Simulation summary

When Mo_Ru at the unstable stacking fault (USF) of the [001](110) slip system in RuAl in Pm$\bar{3}$m is calculated with r²SCAN (remark: this method probably overstates the magnetism), the Bader charge of Mo at the site nearest the fault plane is -0.45 e, the nearest-neighbour distance of Mo at the site closest to the fault plane is 2.474 angstrom, the Bader charge on Mo in the bulk-like region far from the fault is -0.07 e and the shortest bond length of Mo in the bulk-like region away from the fault is 2.604 angstrom.
We ran RPBE on rescaled r2SCAN geometries on a substrate-free layer, 0.67 nm thick, parallel to the (010) plane of NiSi in Pnma (thickness: 4 atomic layers, top-side adsorbate: ordered N at 3.5 atoms/nm², temperature: 300 K, transport direction: [100]) (remark: not checked against measurements) and found that its width-normalized ballistic conductance at ΔE$_{F}$ = -0.2 eV is 3.55 G₀/nm, its width-normalized ballistic conductance at ΔE$_{F}$ = -0.1 eV is 3.35 G₀/nm, its width-normalized ballistic conductance at ΔE$_{F}$ = +0.1 eV is 3.72 G₀/nm and its width-normalized ballistic conductance at ΔE$_{F}$ = +0.2 eV is 3.30 G₀/nm.
We ran r2SCAN + Landauer transport on the Σ5 (310) symmetric tilt grain boundary about the [001] axis in L12 Al$_{3}$Sc, with P substituting for Al (solute coverage of 1.89 nm⁻²) (remark: this method missed its lab check on pure metals' clean boundaries; may not be converged) and found that its additional specific resistance due to the solute is 0.31 fΩ m², its specific resistance (resistance × area) is 2.10 fΩ m², its average electron reflection coefficient is 54.9 % and its ballistic Landauer conductance per unit area is 0.2608 ×10¹⁵ S/m².
When an adsorbed iridium cluster of 5 atoms on graphene (most stable 3D or vertical isomer) is calculated with r2SCAN+rVV10, the shortest Ir-Ir distance in the cluster is 2.38 angstrom, the shortest distance to a surface C atom is 2.14 angstrom, the Q$_{Bader}$ of the cluster is 0.29 e, the Hirshfeld net spin population N↑ − N↓ of the cluster is 3.1 μB and the adhesion energy relative to the free cluster frozen in its supported geometry (positive = bound) is 1.95 eV.
We ran HSE on N on O's site in amorphous In-Ga-Zn oxide (In:Ga:Zn = 3:1:1) (at an O site originally bonded to Zn at 2.00 Å, Zn at 2.06 Å, In at 2.12 Å, In at 2.21 Å) (remark: a learned potential made the glass; not checked against measurements, and a related check on crystals missed; a single hole may be bound too weakly; one site in one model) and found that its (+1/0) level's depth below the conduction band minimum is 0.43 eV, its (0/-1) level's depth below the conduction band minimum is 0.69 eV, its (+1/0) level relative to the valence band maximum is 1.69 eV and its (0/-1) level relative to the valence band maximum is 1.43 eV.
When the polar Pca2₁ phase of Hf$_{0.5}$Zr$_{0.5}$O$_{2}$ with 6.25 cat.% La and compensating vacancies on 1.56% of O sites ((001) film, +2% biaxial strain, Hf$_{15}$Zr$_{15}$La$_{2}$O$_{63}$ SQS cell, homogeneous polarization switching via the tetragonal phase) is calculated with r2SCAN+rVV10 (remark: not checked against measurements; the tetragonal structure is no minimum here, so the path may pass by others), the polarization reversal barrier is 56.9 meV per formula unit, the energy of the switched state relative to the initial state, with the dopant sites unchanged is 37.5 meV per formula unit and the half of the polarisation reversal 2P_s along the c-axis is 39.5 μC/cm2.
We ran ωB97M-V//r2SCAN+rVV10 on the reaction [C5H13O2Si]* + HfCl4 → Cl* + [C5H13O2Si]HfCl3* at a full inhibitor layer of trimethoxy(propyl)silane (bound by Si(nPr)(OMe)3 + H* → SiC5H13O2* + CH4O; 2.3 per nm²), less one molecule per cell, on monoclinic ZrO$_{2}$($\bar{1}$11), hydroxylated (4.5 bridging OH per nm²) (1.33 nm² of surface per supercell) (remark: not checked against measurements) and found that its apparent activation energy relative to the separated reactants is -0.24 eV and its energy barrier with respect to the adsorbed state is 3.28 eV.
We ran r2SCAN+rVV10 on the etch step (*Ge)2SiCl2 + Cl(g) → (*Ge)SiCl3 + *Ge• (Cl• breaking the Si-Ge back bond, from the Si side; once the site has reacted with 1 Cl2; Ge in place of two of the site's Si neighbours) on Si(100)-(2×1), with one Cl on each dimer atom (1.18 nm² cell) (remark: this method missed its lab check on barriers; includes the strain of a crowded layer; semilocal DFT tends to lower or remove radicals' barriers; the path was followed in a higher electronic state; the saddle may be that of another motion; without the halogen atom's spin-orbit coupling) and found that its E$_{TS}$ relative to the separated reactants is -0.32 eV.
We ran HSE06 on r2SCAN geometries on an In atom (neighbours O at 2.09, 2.09, 2.12, 2.21 and 2.30 Å; nearest metal Ga at 3.11 Å; 4.92 Å from the defect) at an O vacancy (charge +1; the missing O was bonded to 3 Ga and 1 Zn; nearest metals Ga at 1.7 Å, Ga at 2.0 Å, Ga at 2.4 Å, Zn at 2.6 Å and Ga at 3.6 Å) in amorphous oxide with a metal composition of In:Ga:Zn = 1:4:1 (remark: a learned potential made the glass; this form is never the stable one in HSE06) and found that its s-orbital spin population in the atom's PAW sphere is 0.004 electrons, its p-electron spin moment of the atom within its PAW sphere is 0.002 electrons and its l = 2 spin population in the atom's PAW augmentation sphere is 0.000 electrons.
When the reaction OH(surface) + HF(g) → F(surface) + H2O(g) on α-cristobalite SiO2(101) with 4.9 single silanols per nm², after replacing 2.5 OH per nm² by F (1.63 nm² cell) is calculated with RPBE//r2SCAN+rVV10 (remark: not checked against measurements), the mean ΔE$_{rxn}$ from zero up to this coverage is -0.42 eV and the mean energy change of the reaction on going from 1.2 nm⁻² to this coverage is -0.41 eV.
When a hydroxyl's O at interstitial H (charge -1; with two electrons trapped on metals) in amorphous oxide with a metal composition of In:Ga:Zn = 4:1:1 is calculated with r²SCAN (remark: such values missed their lab check; a learned potential made the glass; some sites may ionize in a larger cell; some sites aren't minima in HSE06; some sites include a lasting rearrangement of the glass; most sites are probably less stable than at charge +1), the size of the quadrupole coupling C_Q of ¹⁷O (mean over the 4 sites where it's bonded to 3 In) is 5.51 MHz and the ¹⁷O C_Q magnitude (mean of the 3 sites with 1 In and 1 Ga neighbors) is 6.39 MHz.
When aluminum in an interstitial position in ordered Hf$_{0.5}$Zr$_{0.5}$O$_{2}$ in P2$_{1}$ (ordered alloy, under the most favorable growth conditions for the defect, Δμ_Al = -0.49 eV relative to the elemental phase) is calculated with r2SCAN with HSE06 band edges + a polaron self-interaction correction (remark: a lower state may be missing; not checked against measurements), the defect formation energy ΔH$_{D}$,q (q = +2, E$_{F}$ = E$_{V}$) is -3.82 eV.
When scission of surface-bound CHCHCHC into surface-bound CHCHC and CH on Pt(111) is calculated with rev-vdW-DF2 (remark: this method missed its lab check), the activation energy from the adsorbed reactant is 1.16 eV.
When aqueous [SbCl2(OH)3]²⁻ (roughly square pyramidal, singlet) is calculated with B3LYP-D4/C-PCM with no outer waters, the O-H bond distance (most positive H) is 0.974 angstrom, the zero point energy E$_{ZP}$ is 104.9 kJ/mol and the antimony coordination number (CN) is 5.
When an O atom (bonded to 1 Ga and 3 Zn; 3.38 Å from the defect) at interstitial H (charge +1; as a hydroxyl; nearest metals Zn at 2.3 Å, Zn at 2.4 Å, Ga at 2.5 Å, Zn at 2.5 Å and Zn at 2.6 Å) in Ga-Zn-O in the amorphous phase (Ga:Zn at. ratio 1:2) is calculated with LAK on r2SCAN geometries (remark: such values missed their lab check; a learned potential made the glass), the C_Q (e²qQ/h) of ¹⁷O is 3.04 MHz.
We ran HSE on N on O's site next to interstitial H in monoclinic HfO2 in P21/c (in its lowest form at each charge) (remark: the pair may not be bound; its two charges lie on unlike sites or axes; not checked against measurements) and found that its (0/-2) level relative to the valence band maximum is 4.58 eV, its pressure coefficient of ε(0/-2) − E$_{V}$ is 13 meV/GPa and its pressure coefficient of E$_{C}$ − ε(0/-2) is -13 meV/GPa.
When aqueous Al-O scission with HF as the etching species (Al(OH)F(H$_{2}$O)-OAl(OH)$_{2}$(H$_{2}$O) cluster for Al$_{2}$O$_{3}$) (3 additional explicit water molecules, 1 M etchant, pathway in which the metal first binds the incoming group) is calculated with ωB97M-V/SMD//B3LYP-D4 (remark: this method missed its lab check; the metal has fewer neighbors than in many solids, so may react far more easily than its film; the metal may hold too few waters; ωB97M-V's barriers on metals are below measured ones; forms with a further bridge, which can be much lower, were left out), the gas-phase electronic component of the free-energy barrier at 25 °C is 107.9 kJ/mol, the implicit solvation contribution to the free energy barrier at 25 °C is -32.2 kJ/mol, the zero-point correction to the Gibbs free energy barrier at 25 °C is -11.3 kJ/mol, the thermal enthalpy term in the activation free energy at 25 °C is 0.4 kJ/mol and the entropic barrier −TΔS‡ at 25 °C is -2.4 kJ/mol.
We ran r2SCAN+rVV10//rev-vdW-DF2 on the reaction SiH4* + F* → SiH3* + HF* on Ru/Si-terminated CsCl-type RuSi(110) (remark: not checked against measurements) and found that its energy of reaction with all species adsorbed separately is 0.96 eV.
When hexagonal ZnO (P63mc) in which Hf substitutes for 2.08% of the Zn (dopant concentration 8.8×10²⁰ cm⁻³) (neutral dopants arranged periodically, fixed undoped r2SCAN cell, without spin-orbit interaction) is calculated with TASK on r2SCAN geometries (remark: not checked against measurements), the doping-induced valence band edge shift (aligned at the host cores) is -0.007 eV, the Bloch character retained by the valence band edge is 87 %, the VBM weight on Hf is 0.1 %, the change in CBM energy due to doping, with the host atom cores as reference is -0.102 eV, the spectral weight retained by the conduction band edge is 99 % and the Hf share of the CB edge is 1.1 %.
We ran optB86b-vdW on r2SCAN geometries on platinum substituting for aluminum in TiAlN$_{2}$ in I4$_{1}$/amd (ordered alloy) (remark: not checked against measurements) and found that its defect formation energy of dissolved Pt, chemical potentials fixed by bulk Pt and bulk Al is 5.82 eV.
When oxygen vacancy in amorphous mixed In–Zn oxide, metal ratio In:Zn = 1:2 (156-atom model no. 3) is calculated with r²SCAN (remark: a learned potential made the glass; not checked against measurements), the effective long-range hopping barrier with the deepest site as energy zero, charge +2 is 1.28 eV.
When gaseous HOBB(OH)2 is calculated with ωB97M-V//ωB97X-D3(BJ) (remark: not checked against measurements; a ground state's spin is unsure), the EA (adiabatic) is 0.13 eV.
When gaseous HfH2 (name: hafnium dihydride) is calculated with ωB97M-V without VV10//ωB97X-D3(BJ) (remark: not checked against measurements; spin-contaminated), the orientationally averaged static electronic polarizability is 10.9 Å3.
When the reaction Zr(N(CH3)2)2* → Zr(CH3NCH2)(N(CH3)2)* + H* on Si-terminated ZrSi2(021) (axes c < a < b) is calculated with r2SCAN+rVV10//rev-vdW-DF2 (remark: this method puts whole depositions too far uphill), the energy of reaction with all species adsorbed separately is -0.32 eV.